DFT results

When the etch step (*O)2TiF2 + HCl(g) → (*O)TiClF2 + *OH (HCl breaking the Ti-O back bond; once the site has reacted with 1 HF; Ti in place of the reacting Si atom; the site also has a dative bond to *OH) on α-cristobalite SiO$_{2}$(101) surface with 4.9 single silanols/nm² (cell area 1.63 nm²) is calculated with r2SCAN+rVV10 (remark: charges from the smooth valence density), the total Bader charge of the atoms that came from the gas (with the products adsorbed) is 0.14 e.

We ran ωB97M-V//r2SCAN+rVV10 with a CCSD(T) cluster correction on the reaction GeH4(g) + Cl* → GeH3* + HCl(g) (exchange with a surface group; the two bonds swap partners) at a surface Si atom on Cl/Si(110) (1.25 nm² supercell) (remark: not checked against measurements; includes the strain of a crowded layer) and found that its adsorption energy before reaction (negative if bound) is -0.19 eV, its reaction energy (from the separated reactants to the separated products) is 0.42 eV and its reaction energy (from the separated reactants to the adsorbed products, before desorption) is 2.77 eV.

When a Zn atom (bonded to 4 O at 1.92 to 1.99 Å) in amorphous In-Zn oxide (In:Zn = 1:5) (defect-free, quenched sample 1) is calculated with LAK on r2SCAN geometries (remark: such values missed their lab check; a learned potential made the glass), the quadrupole coupling C_Q of ⁶⁷Zn is 12.4 MHz.

When the reaction O(g) → O(surface) on initially unpassivated ruthenium (10-10) surface with oxygen adsorbed to an areal density of 17.4 atoms/nm² (0.92 nm² supercell) is calculated with RPBE//r2SCAN+rVV10 (remark: r2SCAN+rVV10 missed its lab check; a rebuilt layer, which a real surface needn't reach; r2SCAN+rVV10's magnetism here may be an artefact), the mean reaction energy (from zero up to this coverage) is -4.48 eV.

When S incorporated on the Si sublattice (S$_{Si}$) in 4H-SiC in P6$_{3}$mc, No. 186 (4H polytype, charge 0, on the Si site with 4 C at 1.88 to 1.89 Å, atom: C with 3 Si at 1.77 to 1.78 Å, 2.5 Å from the defect) is calculated with HSE06 ΔSCF on r2SCAN geometries (remark: such values missed their lab check), the core-level C 1s binding-energy shift (relative to the same site in the perfect crystal) is -2.11 eV and the core-level C 1s binding-energy shift (relative to the mean over C's sites in the perfect crystal) is -2.14 eV.

We ran PBE0-D3(BJ) on the gas-phase reaction Ru(tmm)(CO)3 → Ru(tmm)(CO)2 + CO (tmm: trimethylenemethane) (remark: the same calculation in ωB97M-V missed its lab check) and found that its reaction enthalpy at 298 K is 197.3 kJ/mol and its reaction entropy at 298 K and 1 bar is 165 J/(mol K).

We ran r2SCAN on r2SCAN+rVV10 geometries on an O atom (in CO; bonded to C, and to Ta of the surface) of reacted CO (turned into CNO (with N from the slab, on Ta)) on TaN(100) (cubic, clean, distorted) (surface concentration Γ = 0.65 nm⁻²) (remark: the thin slab distorts; the surface is metastable, as it has a lower form; includes a rearrangement of the slab; other products may be lower) and found that its Bader charge of O (ground state) is -1.23 e, its Bader charge of O (with the core hole, counting its charge) is -0.73 e and its adsorbate's gain of Bader electrons with the core hole (which overstates the charge transfer) is 0.72.

We ran transition-state theory on optB88-vdW//r2SCAN+rVV10 on the reaction [C5H4N]* + Ru(EtCp)2 → EtCp* + [C5H4N]Ru(EtCp)* (Ru(EtCp)2 = bis(ethylcyclopentadienyl)ruthenium) at a full inhibitor layer of pyridine (bound by pyridine → C5H4N* + ½ H2; 4.5 per nm²) on clean TiN(100) surface (in-plane cell area 1.78 nm², pressure of the gas 10 Pa) (remark: not checked against measurements; from a constrained structure, not a true saddle; with estimated vibrations) and found that its Arrhenius activation energy of the reaction from the adsorbed state (250 °C) is 8.32 eV, its log10 of the rate constant of the reaction from the adsorbed state in s⁻¹ (250 °C) is -66.7 and its log10 of the reaction probability per collision (250 °C) is -77.8.

When dissociative electron ionisation of an isolated CF$_{3}$CHFCHF$_{2}$ molecule into CHF$_{2}$CFCF$_{3}$⁺, atomic hydrogen and 2 outgoing electrons (parent molecule: 1,1,1,2,3,3-hexafluoropropane) is calculated with ωB97M-V//ωB97X-D3(BJ), the thermochemical threshold energy at 0 K is 13.93 eV.

We ran HSE06 on r2SCAN geometries on a Ga atom (neighbours O at 1.90, 1.90, 1.90 and 1.99 Å; nearest metal Zn at 2.85 Å; 1.7 Å from the defect) with the most spin in its sphere at an O vacancy (charge +1; the missing O was bonded to 2 Ga and 1 Zn; nearest metals Zn at 1.6 Å, Ga at 1.7 Å, Ga at 3.1 Å, Ga at 3.3 Å and Ga at 3.3 Å) in amorphous Ga-Zn-O with Ga:Zn = 2:1 (remark: a learned potential made the glass; this form is never the stable one in HSE06) and found that its net s spin on the atom (in its PAW sphere) is 0.073 electrons, its net p spin on the atom (in its PAW sphere) is 0.077 electrons and its net d spin on the atom (in its PAW sphere) is 0.017 electrons.

We ran r2SCAN+rVV10 on a shorted capacitor of wurtzite Al0.67Sc0.33N (0001) between Pt(111) electrodes (8 cation planes thick, ordered alloy with zigzag chains of the rarer cation, fcc Pt strained to fit the film, abrupt single-domain model, with Mg in place of all the outermost cations at its top interface, polarized toward the top interface, polarity named as it started, at the interface that the polarization points toward) (remark: not checked against measurements; the film didn't stay uniform, so its phase and any polarization are only the starting ones; the film reconstructed here) and found that its distance from the film's outermost cations to the electrode's first plane is 2.44 Å, its buckling of the electrode's first plane is 0.04 Å, its Bader charge of the nearer half of the electrode is -2.02 e/nm², its mean Bader charge of the film's outermost N is -1.87 e and its greatest height of the film's N beyond its outermost cations is 1.16 Å.

We ran r2SCAN on Si incorporated on the Al sublattice (Si$_{Al}$) in AlAs (lowest-energy configuration for each charge state) (remark: not checked against measurements) and found that its relaxation volume (charge +1, Fermi level at the valence band top) is -3.9 Å³, its relaxation volume (charge +1, Fermi level at the conduction band bottom) is -7.1 Å³, its slope of the formation energy with tensile biaxial strain in the (001) plane (charge +1, Fermi level at the valence band top) is 20 meV/% and its slope of the formation energy with tensile strain under uniaxial stress along [110] (charge +1, Fermi level at the valence band top) is 10 meV/%.

When AlN (wurtzite), B content 2.08% of cation sites (no applied stress, one SQS realization with cell contents Al$_{47}$BN$_{48}$, uniformly poled (one domain)) is calculated with PBEsol (remark: the same calculation in r2SCAN+rVV10 missed its lab check), the piezoelectric constant d33 is 5.9 pm/V, the piezoelectric constant d31 is -2.4 pm/V, the piezoelectric constant d15 is -2.9 pm/V and the piezoelectric constant d33,f of a clamped film (along c) is 4.40 pm/V.

We ran r2SCAN on an In atom (neighbours O at 2.16, 2.16, 2.24 and 2.32 Å; nearest metal Zn at 3.29 Å; 1.96 Å from the defect) with the most spin in its sphere at an O vacancy (charge +1; the missing O was bonded to 1 In, 1 Ga and 1 Zn; nearest metals In at 2.0 Å, Zn at 2.0 Å, Ga at 2.6 Å, Ga at 3.2 Å and In at 3.8 Å) in amorphous InGaZnO4 (cooled at 3 K/ps) (remark: not checked against measurements; a learned potential made the glass; it may ionize in a larger cell; this method's Ga and In couplings were 30 to 70% too small in two measured radicals; the isotropic part lacks core polarization; this form is never the stable one in HSE06) and found that its isotropic ¹¹⁵In hyperfine coupling is 5262 MHz, its principal ¹¹⁵In hyperfine value (smallest in size) is 5188 MHz, its principal ¹¹⁵In hyperfine value (middle in size) is 5189 MHz and its principal ¹¹⁵In hyperfine value (largest in size) is 5409 MHz.

We ran harmonic transition-state theory on optB88-vdW//rev-vdW-DF2 on the CH$_{3}$CH$_{2}$OH + O → CH$_{3}$CH$_{2}$O + OH reaction with all species adsorbed on W(110) (remark: the same calculation in rev-vdW-DF2 missed its lab check on barriers; a lower minimum lies just before the saddle) and found that its log10 of the forward rate constant in s⁻¹ (200 °C, per site at unit coverages) is 10.3, its log10 of the forward rate constant in s⁻¹ (300 °C, per site at unit coverages) is 10.6 and its log10 of the forward rate constant in s⁻¹ (400 °C, per site at unit coverages) is 10.8.

When polar orthorhombic (Pca21) ZrO2 with Mo on 6.25% of the cation sites and compensating vacancies on 3.12% of the cation sites (stress-free, one quasi-random Zr29Mo2O64 cell, single domain, axis 1 the long one and 3 along the polarization as counted from fluorite) is calculated with r2SCAN (remark: not checked against measurements), the elastic constant C44 is 72 GPa, the elastic constant C55 is 69 GPa and the elastic constant C66 is 103 GPa.